Simulation summary

amorphous In-Ga-Zn oxide (In:Ga:Zn = 5:1:3), In atom (bonded to 6 O at 2.14 to 2.45 Å), defect-free, quenched sample 4 by LAK on r2SCAN geometries (remark: such values missed their lab check, which had only other elements; a learned potential made the glass) → ¹¹⁵In C_Q -85 MHz
amorphous InGaZnO4 with a low mass density of 5.24 g cm⁻³, In atom (bonded to 6 O; to 5 O without the defect; 2.45 Å from the defect) at interstitial H (charge +1; as a hydroxyl; nearest metals In at 2.4 Å, In at 2.6 Å, Ga at 2.9 Å, Ga at 3.0 Å and Zn at 3.2 Å) by DFT-r2SCAN (remark: such values missed their lab check, which had only other elements; a learned potential made the glass) → ¹¹⁵In C_Q 211 MHz, quadrupolar asymmetry 0.59
amorphous In-Ga oxide (In:Ga = 3:1), In atom (bonded to 6 O at 2.07 to 2.40 Å), defect-free, quenched sample 3 by HSE06 on r2SCAN geometries (remark: such values missed their lab check, which had only other elements; a learned potential made the glass) → ¹¹⁵In C_Q 215 MHz
amorphous 3:2:1 indium-gallium-zinc oxide, In atom (bonded to 6 O at 2.00 to 2.41 Å), undefected host, quenched structure no. 1 by r2SCAN with semicore states (remark: such values missed their lab check, which had only other elements; a learned potential made the glass; the sign means little, as η is near 1) → ¹¹⁵In C_Q -175 MHz
amorphous 4:1:1 indium-gallium-zinc oxide, In atom (bonded to 4 O; 1.74 Å from the defect) at an O vacancy holding one H (charge -1; as H on metal; the missing O was bonded to 4 In; nearest metals Ga at 1.7 Å, In at 1.7 Å, In at 1.8 Å, In at 3.2 Å and Zn at 3.6 Å) by LAK on r2SCAN geometries (remark: such values missed their lab check, which had only other elements; a learned potential made the glass; it may ionize in a larger cell; metals trap two of the electrons, and in HSE06 such forms are almost never as stable as charge +1) → ¹¹⁵In C_Q -136 MHz
amorphous In2O3, In atom (bonded to 5 O; 3.90 Å from the defect) at an O vacancy holding two H (charge +2; as one H on metal and a hydroxyl; the missing O was bonded to 4 In; nearest metals In at 2.0 Å, In at 2.3 Å, In at 2.4 Å, In at 3.0 Å and In at 3.7 Å) by LAK on r2SCAN geometries (remark: such values missed their lab check, which had only other elements; a learned potential made the glass; the sign means little, as η is near 1) → ¹¹⁵In C_Q -133 MHz
amorphous In-Ga oxide (In:Ga = 1:1), In atom (bonded to 6 O; 2.89 Å from the defect) at an O vacancy holding two H (charge +2; as one H on metal and a hydroxyl; the missing O was bonded to 1 In and 2 Ga; nearest metals Ga at 1.8 Å, Ga at 1.9 Å, In at 2.4 Å, Ga at 3.4 Å and In at 3.8 Å) by HSE06 on r2SCAN geometries (remark: such values missed their lab check, which had only other elements; a learned potential made the glass) → ¹¹⁵In C_Q 205 MHz
amorphous 4:2:3 indium-gallium-zinc oxide, In atom (bonded to 5 O; to 6 O without the defect; 2.47 Å from the defect) at an O vacancy holding one H (charge +1; as H on metal; the missing O was bonded to 1 In, 1 Ga and 2 Zn; nearest metals Ga at 1.7 Å, Zn at 2.1 Å, In at 2.5 Å, Zn at 2.8 Å and Zn at 3.5 Å) by HSE06 on r2SCAN geometries (remark: such values missed their lab check, which had only other elements; a learned potential made the glass; the sign means little, as η is near 1) → ¹¹⁵In C_Q -294 MHz
amorphous InZnO_x (In/Zn = 1/1), In atom (bonded to 5 O; 3.16 Å from the defect) at interstitial H (charge +1; as a hydroxyl; nearest metals Zn at 2.4 Å, In at 2.5 Å, Zn at 2.6 Å, In at 2.7 Å and Zn at 2.7 Å) by DFT-r2SCAN (remark: such values missed their lab check, which had only other elements; a learned potential made the glass; includes a lasting rearrangement of the glass) → ¹¹⁵In C_Q -315 MHz, quadrupolar asymmetry 0.36
amorphous 10:1:1 indium-gallium-zinc oxide, In atom (bonded to 5 O; 2.86 Å from the defect) at interstitial H (charge +1; as a hydroxyl; nearest metals Zn at 2.4 Å, In at 2.6 Å, Ga at 2.6 Å, In at 2.7 Å and In at 2.8 Å) by DFT-r2SCAN (remark: such values missed their lab check, which had only other elements; a learned potential made the glass) → ¹¹⁵In C_Q 239 MHz, quadrupolar asymmetry 0.70
amorphous 3:1:1 indium-gallium-zinc oxide, In atom (bonded to 6 O at 2.07 to 2.28 Å), undefected host, quenched structure no. 2 by HSE06 on r2SCAN geometries (remark: such values missed their lab check, which had only other elements; a learned potential made the glass) → ¹¹⁵In C_Q -218 MHz
amorphous In-Ga-Zn oxide (In:Ga:Zn = 2:2:1), In atom (bonded to 5 O at 2.06 to 2.20 Å) (the lower in coupling of 2 such), defect-free, quenched sample 5 by LAK on r2SCAN geometries (remark: such values missed their lab check, which had only other elements; a learned potential made the glass) → ¹¹⁵In C_Q -184 MHz
amorphous 2:1:1 indium-gallium-zinc oxide, In atom (bonded to 4 O; 3.77 Å from the defect) at an O vacancy (charge 0; the missing O was bonded to 2 In, 1 Ga and 1 Zn; nearest metals Zn at 1.4 Å, In at 2.3 Å, In at 2.4 Å, Ga at 2.4 Å and Zn at 3.5 Å) by DFT-r2SCAN (remark: such values missed their lab check, which had only other elements; a learned potential made the glass; it may ionize in a larger cell) → ¹¹⁵In C_Q -220 MHz, quadrupolar asymmetry 0.68
amorphous 1:3:2 indium-gallium-zinc oxide, In atom (bonded to 5 O; 2.97 Å from the defect) at interstitial H (charge -1; as a hydroxyl; nearest metals Zn at 2.5 Å, In at 2.7 Å, Ga at 2.8 Å, In at 2.8 Å and In at 3.0 Å) by DFT-r2SCAN (remark: such values missed their lab check, which had only other elements; a learned potential made the glass; metals trap two of the electrons, and in HSE06 such forms are almost never as stable as charge +1; includes a lasting rearrangement of the glass) → ¹¹⁵In C_Q 256 MHz, quadrupolar asymmetry 0.50
amorphous InGaO_x (In/Ga = 2/1), In atom (bonded to 6 O; to 7 O without the defect; 2.39 Å from the defect) at an O vacancy (charge +2; the missing O was bonded to 3 In and 1 Ga; nearest metals In at 2.1 Å, Ga at 2.1 Å, In at 2.4 Å, In at 2.7 Å and Ga at 3.1 Å) by DFT-r2SCAN (remark: such values missed their lab check, which had only other elements; a learned potential made the glass) → ¹¹⁵In C_Q -208 MHz, quadrupolar asymmetry 0.35
amorphous InGaO_x (In/Ga = 1/2), In atom (bonded to 5 O; 3.86 Å from the defect) at an O vacancy (charge 0; the missing O was bonded to 1 In and 2 Ga; nearest metals Ga at 1.6 Å, Ga at 1.8 Å, In at 2.2 Å, Ga at 3.2 Å and Ga at 3.5 Å) by LAK on r2SCAN geometries (remark: such values missed their lab check, which had only other elements; a learned potential made the glass) → ¹¹⁵In C_Q -249 MHz
amorphous 1:2:1 indium-gallium-zinc oxide, In atom (bonded to 6 O at 2.10 to 2.21 Å), undefected host, quenched structure no. 2 by r2SCAN with semicore states (remark: such values missed their lab check, which had only other elements; a learned potential made the glass; the sign means little, as η is near 1) → ¹¹⁵In C_Q 79 MHz
amorphous 2:1:2 indium-gallium-zinc oxide, In atom (bonded to 4 O and 1 H; to 5 O without the defect; 1.95 Å from the defect) at an O vacancy holding one H (charge +1; as H on metal; the missing O was bonded to 3 In and 1 Zn; nearest metals Zn at 1.8 Å, In at 2.2 Å, In at 2.4 Å, In at 2.6 Å and In at 3.2 Å) by LAK on r2SCAN geometries (remark: such values missed their lab check, which had only other elements; a learned potential made the glass) → ¹¹⁵In C_Q 263 MHz
amorphous In-Zn oxide (In:Zn = 1:2), In atom (bonded to 6 O; 3.81 Å from the defect) at an O vacancy (charge 0; the missing O was bonded to 1 In and 3 Zn; nearest metals In at 1.3 Å, Zn at 1.7 Å, Zn at 2.4 Å, Zn at 2.6 Å and Zn at 3.5 Å) by LAK on r2SCAN geometries (remark: such values missed their lab check, which had only other elements; a learned potential made the glass) → ¹¹⁵In C_Q -168 MHz
amorphous InZnO_x (In/Zn = 2/1), In atom (bonded to 6 O at 2.11 to 2.31 Å), undefected host, quenched structure no. 1 by HSE06 on r2SCAN geometries (remark: such values missed their lab check, which had only other elements; a learned potential made the glass) → ¹¹⁵In C_Q 245 MHz
amorphous 1:1:2 indium-gallium-zinc oxide, In atom (bonded to 4 O and 1 H; to 5 O without the defect; 1.90 Å from the defect) at an O vacancy holding one H (charge +1; as H on metal; the missing O was bonded to 2 In and 2 Zn; nearest metals Zn at 1.9 Å, In at 2.1 Å, In at 2.5 Å, Zn at 3.0 Å and Ga at 3.4 Å) by LAK on r2SCAN geometries (remark: such values missed their lab check, which had only other elements; a learned potential made the glass) → ¹¹⁵In C_Q 150 MHz
amorphous 5:1:6 indium-gallium-zinc oxide, In atom (bonded to 5 O; to 6 O without the defect; 2.26 Å from the defect) at an O vacancy (charge +2; the missing O was bonded to 1 In and 3 Zn; nearest metals Zn at 2.0 Å, In at 2.3 Å, Zn at 2.4 Å, Zn at 2.5 Å and In at 3.6 Å) by DFT-r2SCAN (remark: such values missed their lab check, which had only other elements; a learned potential made the glass) → ¹¹⁵In C_Q 219 MHz, quadrupolar asymmetry 0.52
amorphous 3:1:2 indium-gallium-zinc oxide, In atom (bonded to 5 O; 3.96 Å from the defect) at an O vacancy holding one H (charge +1; as H on metal; the missing O was bonded to 2 In, 1 Ga and 1 Zn; nearest metals In at 2.0 Å, In at 2.2 Å, Ga at 2.3 Å, Zn at 2.9 Å and Ga at 3.3 Å) by HSE06 on r2SCAN geometries (remark: such values missed their lab check, which had only other elements; a learned potential made the glass) → ¹¹⁵In C_Q -248 MHz